r²SCAN run on BaCu2Si (space group Pmmn) finished: shear modulus = 25.7 GPa, Young's modulus = 67.8 GPa, Poisson ratio = 0.32, density = 5.75 g/cm³, hydrostatic bulk modulus = 61.1 GPa, universal anisotropy index = 0.60
r²SCAN run on AsNi5Pt6 (space group Immm) finished: net moment = 0.48 μB per atom
r²SCAN run on Y2PdIn8 (space group P4/mmm) finished: states at the Fermi level per eV per atom of its element (Y 4d) = 0.49, states at the Fermi level per eV per atom of its element (Pd 4d) = 0.19, states at the Fermi level per eV per atom of its element (In 5s) = 0.10, states at the Fermi level per eV per atom of its element (In 5p) = 0.25
r2SCAN+rVV10 run on SeO2 (space group P42/mbc) finished: mean Bader charge (Se) = 2.10 e, mean Bader charge (O) = -1.05 e
r²SCAN run on Ca2O6PmTa (space group Pc) finished: electrons per atom (filled shells, Pm 5d) = 1.2, band centre from the valence band top (filled shells, Pm 5d) = -2.22 eV, electrons per atom (filled shells, Ta 5d) = 2.3, band centre from the valence band top (filled shells, Ta 5d) = -3.15 eV, electrons per atom (filled shells, O 2p) = 5.1, band centre from the valence band top (filled shells, O 2p) = -1.59 eV
r²SCAN run on Pt2Cu3Au2 (space group C2/m) finished: nearest neighbours (Pt–Cu) = 2.59 Å, nearest neighbours (Cu–Au) = 2.65 Å
r2SCAN+rVV10 run on strontium disulfide (SrS2) (space group C2/c) finished: hole mass (along a) = 0.68 m_e, hole mass (along b) = 1.6 m_e, hole mass (normal to the ab plane) = 6.7 m_e
r²SCAN run on GeMn2Zn (space group P4/mmm) finished: largest spin moment within a sphere = 3.51 μB, best other order less best altermagnet = -2.6 meV per magnetic atom
r²SCAN run on As2BaNiRh (space group I-4m2) finished: unscreened plasma energy of free electrons = 4.32 eV, least unscreened plasma energy over polarisations = 3.01 eV, lowest plasmon = 13.01 eV, sunlight absorbed by an opaque piece = 49 %, daylight through a 10 nm film = 45 %, width of hyperbolic range = 0.00 eV
r2SCAN+U+rVV10 shifted to the HSE06 gap run on KCaFeCl5 (space group C2/c) finished: refractive index at long wavelengths = 1.65, electronic permittivity = 2.72, refractive index at 589 nm = 1.67, birefringence at long wavelengths = 0.015, birefringence at 589 nm = 0.015, Abbe number = 39
r2SCAN shifted to the HSE06 gap run on MnN4Sr4 (space group Pnma) finished: refractive index at long wavelengths = 2.36, electronic permittivity = 5.59, refractive index at 589 nm = 2.41, birefringence at long wavelengths = 0.176, birefringence at 589 nm = 0.098, onset of direct absorption at 1 per μm = 1.86 eV
r²SCAN run on La2PdN (space group Cmcm) finished: electrons per atom (filled shells, La 5d) = 1.8, band centre from the Fermi level (filled shells, La 5d) = -2.46 eV, electrons per atom (filled shells, La 4f) = 0.2, band centre from the Fermi level (filled shells, La 4f) = -2.51 eV, electrons per atom (filled shells, Pd 4d) = 9.2, band centre from the Fermi level (filled shells, Pd 4d) = -3.54 eV
r²SCAN run on hafnium indium carbide MAX phase finished: absorption of a small sphere in water (400 to 700 nm) = 15 μm²/μm³, absorption of a small sphere in water (700 to 1350 nm) = 5.6 μm²/μm³
r2SCAN+U run on Sr2Mn2O5 (space group Pbam) finished: hole mass (along b) = 2.2 m_e, hole mass (along a) = 3.0 m_e, hole mass (along c) = 3.5 m_e
r2SCAN shifted to the HSE06 gap run on BiCuO6Sr2 (space group C2/m) finished: refractive index at 589 nm (at 7° from a) = 2.16, refractive index at 589 nm (along b) = 2.72, refractive index at 589 nm (nearly perpendicular to the ab plane) = 2.74
r2SCAN+rVV10 run on IrO6Pt2 (space group C2/m) finished: energy above hull = 161 meV/atom, cohesive energy = 4.72 eV/atom, density = 10.71 g/cm³, formation energy with spin-orbit coupling = -0.648 eV/atom, cohesive energy with spin-orbit coupling = 4.55 eV/atom
r²SCAN run on Al2Ru3Sc2 (space group C2/m) finished: interband ε2 (3 eV) = 14, interband ε2 (5 eV) = 12
r2SCAN+rVV10 shifted to the HSE06 gap run on Ba(OH)2·H2O (space group Pmc2_1) finished: onset of direct absorption at 1 per μm = 6.30 eV, calculated onset above band gap = 0.14 eV, onset of direct absorption at 10 per μm = 7.55 eV, direct absorption at 589 nm = 0.00 per μm, efficiency of an ideal solar cell 0.5 μm thick by direct absorption = 0.0 %
r²SCAN run on Fe11SiY (space group C2/m) finished: elastic constant (C11) = 240 GPa, elastic constant (C12) = 93.0 GPa, elastic constant (C13) = 82.4 GPa, elastic constant (C22) = 227 GPa, elastic constant (C23) = 107 GPa, elastic constant (C33) = 176 GPa
r2SCAN+rVV10 shifted to the HSE06 gap run on FeNbTe3 (space group P21/m) finished: refractive index at 589 nm (along b) = 3.04, refractive index at 589 nm (at 42° from c) = 3.40, refractive index at 589 nm (at 17° from a) = 3.98
r²SCAN run on La6PdZn5 (space group Cmmm) finished: energy of formation = -0.40 eV per atom
r²SCAN run on Cu3LiS2 (space group Ibam) finished: mean electron mass = 0.28 electron masses
r²SCAN run on MnPt2Zr (space group I-4m2) finished: energy of formation = -0.91 eV per atom
r²SCAN run on Pt(PO4)(OH) (space group P-1) finished: nearest neighbours (H–O) = 0.99 Å, nearest neighbours (P–O) = 1.53 Å, nearest neighbours (Pt–O) = 1.99 Å
r²SCAN run on KBC3F5 (space group P21/c) finished: r2SCAN gap without the coupling = 4.34 eV
r²SCAN run on Zr4PdZn (space group I422) finished: width of hyperbolic range = 0.00 eV, mean interband ε2 from 800 to 2500 nm = 59
r²SCAN run on Ir5Nb4Sb5 (space group I-4) finished: elastic constant (C16) = -9.4 GPa
r²SCAN run on Na3NdS6Tb2 (space group C2/m) finished: energy of formation = -2.12 eV per atom
r²SCAN run on Nb3Rh4Cu (space group Pmma) finished: electrons per atom (filled shells, Nb 4d) = 4.1, band centre from the Fermi level (filled shells, Nb 4d) = -2.73 eV, electrons per atom (filled shells, Rh 4d) = 8.3, band centre from the Fermi level (filled shells, Rh 4d) = -2.97 eV, electrons per atom (filled shells, Cu 3d) = 9.7, band centre from the Fermi level (filled shells, Cu 3d) = -3.00 eV
r²SCAN run on NbRu3Ti2 (space group P4/mmm) finished: states at the Fermi level = 0.48 per eV per atom
r²SCAN run on Au6In4Sr (space group P-6) finished: nearest neighbours (Au–In) = 2.67 Å, nearest neighbours (Au–Au) = 2.85 Å, nearest neighbours (Sr–Au) = 3.39 Å
HSE run on MgNi2O5 (space group Cmcm) finished: calculated band gap = 0.00 eV